{"formula": "zincblende SiGe", "sg": "F4̄3m, no. 216", "xc": "GFN1-xTB (tight binding)", "cell volume per atom [Å³ per atom]": 23.1}